- tetragonal Rh$_5$FeTi$_2$B$_2$ (P4/mbm, no. 127): r²SCAN calculated energy gap 0.00 eV
- tetragonal Cu$_2$SrO$_2$ (I4$_1$/amd, no. 141): HSE06 calculated energy gap 3.19 eV [lab value: band gap 3.3 eV (298 K)]
- orthorhombic MgSc$_3$C$_4$ (Immm, no. 71): r²SCAN calculated energy gap 0.00 eV
- orthorhombic Sn$_2$ZnSr (Cmcm, no. 63): r²SCAN calculated energy gap 0.00 eV